Computed values

Formula & Case & Theory & Remark & Result \\
\hline
amorphous In-Ga-Zn oxide (In:Ga:Zn = 1:4:1) & O atom (neighbours Ga at 1.90 Å (which has 4 O), Ga at 1.99 Å (5 O), In at 2.14 Å (6 O), In at 2.60 Å (5 O); 2.51 Å from the defect) at an O vacancy (charge 0; the missing O was bonded to 1 In and 2 Ga; nearest metals Ga at 1.3 Å, In at 1.9 Å, Ga at 2.0 Å, Zn at 3.3 Å and Ga at 3.4 Å), 1 eV broadening, energy scale calibrated to ZnO's measured peak & r2SCAN with a full core hole & such values missed their lab check; a learned potential made the glass & O K-edge onset energy (σ = 0.25 Mb) 531.64 eV; O K-edge XAS intensity-weighted average energy (IWAE, 528–548 eV) 538.69 eV; O K-edge XANES peak energy (peak 1 of 3) 533.7 eV; O K-edge NEXAFS peak energy (2nd peak out of 3) 539.7 eV; photon energy at the 3rd of 3 O K-edge absorption maxima 542.3 eV \\
amorphous Ga-Zn oxide (Ga:Zn = 5:1) & O atom (neighbours Ga at 1.83 Å (which has 4 O), Ga at 1.88 Å (5 O), Zn at 2.04 Å (5 O), Ga at 2.13 Å (5 O)), defect-free, quenched sample 6, 1 eV broadening, energy scale calibrated to ZnO's measured peak & r2SCAN with half a core hole & such values missed their lab check; a learned potential made the glass & O K-edge onset energy (σ = 0.25 Mb) 533.23 eV; O K-edge XAS intensity-weighted average energy (IWAE, 528–548 eV) 539.62 eV; O K-edge XANES peak energy (peak 1 of 2) 535.5 eV; O K-edge NEXAFS peak energy (2nd peak out of 2) 540.9 eV \\
amorphous InGaZnO4 of low density (4.75 g/cm³) & O atom (neighbours Zn at 1.89 Å (which has 4 O), In at 2.06 Å (5 O), In at 2.10 Å (5 O)), defect-free, quenched sample 5, 1 eV broadening, energy scale calibrated to ZnO's measured peak & r2SCAN with half a core hole & such values missed their lab check; a learned potential made the glass & O K-edge onset energy (σ = 0.25 Mb) 531.43 eV; O K-edge XAS intensity-weighted average energy (IWAE, 528–548 eV) 538.44 eV; O K-edge XANES peak energy (peak 1 of 3) 533.6 eV; O K-edge NEXAFS peak energy (2nd peak out of 3) 536.2 eV; photon energy at the 3rd of 3 O K-edge absorption maxima 538.3 eV \\